DFT (PBEsol) predicts that a neutral Al-site vacancy (V_Al) (site 3 of 3) in tetragonal MgY2Pd3Al4 [No. 115] (30-atom cell) has a D(E) averaged from about 0.4 eV below to about 0.4 eV above EF of 0.595 states/eV per atom.
mTASK gives monoclinic TaSn3Te4S2Se2 [No. 6] a D(E) averaged from about 0.4 eV below to about 0.4 eV above EF of 0.222 states/eV per atom.
DFT (PBEsol) gives a (11-20)-oriented hexagonal HfPo surface [No. 194] (5.6 Å film) a D(E) averaged from about 0.4 eV below to about 0.4 eV above EF of 0.727 states/eV per atom.
r2SCAN+D3(BJ) predicts that Bi substituting for Hf (next to 6 Te) in Hf2ZrSeTe5 [P3m1] (1 in 8) has a D(E) averaged from about 0.4 eV below to about 0.4 eV above EF of 0.226 states/eV per atom.
r2SCAN-L predicts that Nb replacing Ta (Nb_Ta) in tetragonal TiTaGe [No. 139] (1 in 10) has a D(E) averaged from about 0.4 eV below to about 0.4 eV above EF of 0.623 states/eV per atom.
mBEEF gives a neutral Zr-site vacancy (V_Zr) (site 1 of 2) in hexagonal ordered Zr3Ga0.5Al0.5 [No. 187] (24-atom cell) a D(E) averaged from about 0.4 eV below to about 0.4 eV above EF of 0.923 states/eV per atom.
MS-PBEl gives Pb substituting for Sb in Ba6PtSb2 [P31m] (1 in 6) a D(E) averaged from about 0.4 eV below to about 0.4 eV above EF of 0.834 states/eV per atom.
optB88-vdW predicts that Y2ZrN3 [I4/mmm] has a D(E) averaged from about 0.4 eV below to about 0.4 eV above EF of 0.194 states/eV per atom.
DFT (r2SCAN) gives Nb replacing W (Nb_W) (next to 10 Si) in tetragonal TaW3GeSi7 [No. 99] (16.7% Nb) a D(E) averaged from about 0.4 eV below to about 0.4 eV above EF of 0.219 states/eV per atom.
BEEF-vdW predicts that RhCo6Pt [P4/mmm] has a D(E) averaged from about 0.4 eV below to about 0.4 eV above EF of 1.202 states/eV per atom, a spin polarization around the Fermi energy of -54.76 % and a largest on-site spin moment of 1.751 μB.
DFT (PBEsol) predicts that a neutral Zr-site vacancy (V_Zr) in tetragonal YZrSb [No. 139] (30-atom cell) has a D(E) averaged from about 0.4 eV below to about 0.4 eV above EF of 0.927 states/eV per atom.
hybrid DFT (HSE06) predicts that W replacing Hf (W_Hf) in rhombohedral Sc3HfPd4 [No. 166] (1 in 4) has a D(E) averaged from about 0.4 eV below to about 0.4 eV above EF of 0.554 states/eV per atom.
WC predicts that WNi12Zn3 [P4/mmm] has a D(E) averaged from about 0.4 eV below to about 0.4 eV above EF of 0.993 states/eV per atom, a spin polarization around the Fermi energy of -25.95 % and a largest on-site spin moment of 0.414 μB.
OFR2 gives a neutral Y vacancy (next to 3 P and 3 S) in Y8CP3S4 [R-3m] (32-atom cell) a D(E) averaged from about 0.4 eV below to about 0.4 eV above EF of 0.195 states/eV per atom.
optB86b-vdW gives trigonal AuInSb [No. 156] a D(E) averaged from about 0.4 eV below to about 0.4 eV above EF of 0.508 states/eV per atom.
DFT (PBEsol) predicts that MnAu3Cu4 [Pmma] has a D(E) averaged from about 0.4 eV below to about 0.4 eV above EF of 0.390 states/eV per atom, a spin polarization around the Fermi energy of -25.39 % and a largest on-site spin moment of 3.794 μB.
optB88-vdW gives Ge substituting for In in Nb2Ir2In [P4/mbm] (1 in 6) a D(E) averaged from about 0.4 eV below to about 0.4 eV above EF of 0.527 states/eV per atom.
DFT (r2SCAN) gives Cu replacing Co (Cu_Co) (site 4 of 7) in trigonal Co7Pd2Ni [No. 156] (14.3% Cu) a D(E) averaged from about 0.4 eV below to about 0.4 eV above EF of 0.774 states/eV per atom, a spin polarization around the Fermi energy of -65.02 %, a net μ_spin per cell of 12.44 μB and a largest on-site spin moment of 2.127 μB.
WC predicts that a neutral vanadium-on-Mo antisite in a sheet of MoVS4 (36-atom cell) has a D(E) averaged from about 0.4 eV below to about 0.4 eV above EF of 0.570 states/eV per atom.
r2SCAN+D3(BJ) gives Ti substituting for Mo in Mo3Ir [Pm-3n] (1 in 24) a D(E) averaged from about 0.4 eV below to about 0.4 eV above EF of 1.005 states/eV per atom.
DFT (PBEsol) predicts that rhombohedral HfZr3O [No. 166] has a D(E) averaged from about 0.4 eV below to about 0.4 eV above EF of 0.821 states/eV per atom.
BEEF-vdW gives Al replacing Co (Al_Co) in cubic RuFeCoGa [No. 216] (1 in 8) a D(E) averaged from about 0.4 eV below to about 0.4 eV above EF of 0.564 states/eV per atom, a spin polarization around the Fermi energy of 2.04 %, a net μ_spin per cell of 34.4 μB and a largest on-site spin moment of 2.863 μB.
DFT (r2SCAN) gives a neutral Pt-on-Zr antisite in Zr2V3Pt [P63/mmc] (36-atom cell) a D(E) averaged from about 0.4 eV below to about 0.4 eV above EF of 0.951 states/eV per atom.
DFT (r2SCAN) predicts that Si replacing Ga (Si_Ga) in cubic Ti6Ga2C [No. 225] (1 in 8) has a D(E) averaged from about 0.4 eV below to about 0.4 eV above EF of 0.911 states/eV per atom, a spin polarization around the Fermi energy of -8.45 % and a largest on-site spin moment of 0.302 μB.